Compound; Space group; Method; Result
Tl2Sc2PaS6 (thallium scandium protactinium sulfide); C2/m; r2SCAN+rVV10; "electron density of states mass 2.3 m_e; effective density of conduction states at 300 K 8.9e+19 per cm³; distance to the next conduction band of its spin 0.03 eV; distance to the conduction bottom of the other spin 0.08 eV; hole mass 24 m_e; hole density of states mass 9.8 m_e"
ordered K1.5Na0.5TcO4; C2/m; DFT (r2SCAN); "electron density of states mass 6.1 m_e; effective density of conduction states at 300 K 3.8e+20 per cm³; distance to the next conduction band of its spin 0.03 eV; hole mass 5.4 m_e; hole density of states mass 4.4 m_e; effective density of valence states at 300 K 2.3e+20 per cm³"
ordered NaTaSe0.5S1.5; P3m1; DFT (r2SCAN); "electron density of states mass 1.9 m_e; effective density of conduction states at 300 K 6.5e+19 per cm³; distance to the next conduction band 0.67 eV; hole mass 0.64 m_e; hole density of states mass 0.65 m_e; effective density of valence states at 300 K 1.3e+19 per cm³"
C10H21NO7Zn; P-1; r2SCAN+rVV10; "electron density of states mass 8.7 m_e; effective density of conduction states at 300 K 6.4e+20 per cm³; distance to the next conduction band 0.04 eV; hole mass 13 m_e; hole density of states mass 9.5 m_e; effective density of valence states at 300 K 7.3e+20 per cm³"
Rb2(O2)F6; P1; DFT (r2SCAN); "electron density of states mass 6.4 m_e; effective density of conduction states at 300 K 4e+20 per cm³; distance to the next conduction band 0.04 eV; hole mass 1.8 m_e; hole density of states mass 12 m_e; effective density of valence states at 300 K 1.1e+21 per cm³"
Li4SnRuO6; C2; DFT (r2SCAN); "electron density of states mass 8.3 m_e; effective density of conduction states at 300 K 6e+20 per cm³; distance to the next conduction band of its spin 0.13 eV; distance to the conduction bottom of the other spin 1.98 eV; hole mass 6.4 m_e; hole density of states mass 6.8 m_e"
CoAlF6 (cobalt aluminum fluoride); P-1; r2SCAN+U; "electron density of states mass 27 m_e; effective density of conduction states at 300 K 3.5e+21 per cm³; distance to the next conduction band of its spin 0.14 eV; hole mass 9.5 m_e; hole density of states mass 11 m_e; effective density of valence states at 300 K 8.7e+20 per cm³"
HoBi2O4Cl; P4/mmm; DFT (r2SCAN); "electron density of states mass 0.29 m_e; effective density of conduction states at 300 K 4e+18 per cm³; distance to the next conduction band 2.29 eV; hole mass 1.1 m_e; hole density of states mass 2.0 m_e; effective density of valence states at 300 K 7.1e+19 per cm³"
Be3Mn4Ge3O12Se; P-43n; r2SCAN+U; "electron density of states mass 0.40 m_e; effective density of conduction states at 300 K 6.4e+18 per cm³; distance to the next conduction band of its spin 1.64 eV; hole mass 10 m_e; hole density of states mass 13 m_e; effective density of valence states at 300 K 1.1e+21 per cm³"
LiMgSbO4; Imma; DFT (r2SCAN); "electron density of states mass 0.41 m_e; effective density of conduction states at 300 K 6.7e+18 per cm³; distance to the next conduction band 1.92 eV; hole mass 4.7 m_e; hole density of states mass 9.4 m_e; effective density of valence states at 300 K 7.2e+20 per cm³"
Cs2PdAt2Cl4; I4/mmm; r2SCAN+rVV10; "electron density of states mass 0.70 m_e; effective density of conduction states at 300 K 1.5e+19 per cm³; distance to the next conduction band 0.57 eV; hole mass 1.4 m_e; hole density of states mass 3.6 m_e; effective density of valence states at 300 K 1.7e+20 per cm³"
rubidium trimolybdate (Rb2Mo3O10); C2/c; DFT (r2SCAN); "electron density of states mass 16 m_e; effective density of conduction states at 300 K 1.6e+21 per cm³; distance to the next conduction band 0.00 eV; hole mass 9.9 m_e; hole density of states mass 8.7 m_e; effective density of valence states at 300 K 6.5e+20 per cm³"
Au2SbS2; C2/m; r2SCAN+rVV10; "electron density of states mass 1.1 m_e; effective density of conduction states at 300 K 2.9e+19 per cm³; distance to the next conduction band 1.40 eV; hole mass 0.84 m_e; hole density of states mass 0.93 m_e; effective density of valence states at 300 K 2.3e+19 per cm³"
TlBiZn2Cl8 (thallium bismuth zinc chloride); R-3; r2SCAN+rVV10; "electron density of states mass 3.7 m_e; effective density of conduction states at 300 K 1.8e+20 per cm³; distance to the next conduction band 0.18 eV; hole mass 7.1 m_e; hole density of states mass 12 m_e; effective density of valence states at 300 K 9.8e+20 per cm³"
LiPm2IrO6 (lithium promethium iridium oxide); P21/c; DFT (r2SCAN); "electron density of states mass 4.0 m_e; effective density of conduction states at 300 K 2e+20 per cm³; distance to the next conduction band of its spin 0.00 eV; hole mass 11 m_e; hole density of states mass 10 m_e; effective density of valence states at 300 K 8.2e+20 per cm³"
Cs3KAs2O5; Cm; DFT (r2SCAN); "electron density of states mass 1.4 m_e; effective density of conduction states at 300 K 4e+19 per cm³; distance to the next conduction band 0.48 eV; hole mass 3.5 m_e; hole density of states mass 3.0 m_e; effective density of valence states at 300 K 1.3e+20 per cm³"
NaLaSe2; R-3m; r2SCAN+rVV10; "electron density of states mass 1.5 m_e; effective density of conduction states at 300 K 4.4e+19 per cm³; distance to the next conduction band 1.06 eV; hole mass 1.4 m_e; hole density of states mass 4.1 m_e; effective density of valence states at 300 K 2.1e+20 per cm³"
Li4PmHo3Se8 (lithium promethium holmium selenide); R-3m; DFT (r2SCAN); "electron density of states mass 0.94 m_e; effective density of conduction states at 300 K 2.3e+19 per cm³; distance to the next conduction band 0.00 eV; hole mass 0.77 m_e; hole density of states mass 2.1 m_e; effective density of valence states at 300 K 7.7e+19 per cm³"
C10H16F6N10O2Si; P-1; r2SCAN+rVV10; "electron density of states mass 8.7 m_e; effective density of conduction states at 300 K 6.4e+20 per cm³; distance to the next conduction band 0.05 eV; hole mass 6.7 m_e; hole density of states mass 7.5 m_e; effective density of valence states at 300 K 5.1e+20 per cm³"
FeTh2Se5 (iron thorium selenide); C2/c; DFT (r2SCAN); "electron density of states mass 7.5 m_e; effective density of conduction states at 300 K 5.2e+20 per cm³; distance to the next conduction band of its spin 0.02 eV; hole mass 3.9 m_e; hole density of states mass 6.5 m_e; effective density of valence states at 300 K 4.1e+20 per cm³"
Ti2O(PO4)2·H2O; P21; DFT (r2SCAN); "electron density of states mass 16 m_e; effective density of conduction states at 300 K 1.5e+21 per cm³; distance to the next conduction band 0.00 eV; hole mass 3.7 m_e; hole density of states mass 7.6 m_e; effective density of valence states at 300 K 5.2e+20 per cm³"
ordered PbZr0.5Ti0.5O3; P4mm; DFT (r2SCAN); "electron density of states mass 3.2 m_e; effective density of conduction states at 300 K 1.4e+20 per cm³; distance to the next conduction band 0.11 eV; hole mass 0.62 m_e; hole density of states mass 1.0 m_e; effective density of valence states at 300 K 2.7e+19 per cm³"
Np(P2S6)2; I41/a; DFT (r2SCAN); "electron density of states mass 18 m_e; effective density of conduction states at 300 K 2e+21 per cm³; distance to the next conduction band of its spin 0.00 eV; distance to the conduction bottom of the other spin 0.97 eV; hole mass 3.1 m_e; hole density of states mass 5.3 m_e"
Fr5RbF6 (francium rubidium fluoride); C2/m; DFT (r2SCAN); "electron density of states mass 0.35 m_e; effective density of conduction states at 300 K 5.3e+18 per cm³; distance to the next conduction band 1.56 eV; hole mass 2.5 m_e; hole density of states mass 7.6 m_e; effective density of valence states at 300 K 5.3e+20 per cm³"